{"compound": "HfAuZn4 intermetallic", "space_group": "No. 191", "method": "PET-MAD-S 1.6 (machine-learned potential)", "lowest optical phonon frequency at Γ (imaginary shown as negative) [1/cm]": 72.18}
{"compound": "FePd6Au5 intermetallic", "space_group": "No. 65", "method": "PBEsol", "compression modulus [GPa]": 190}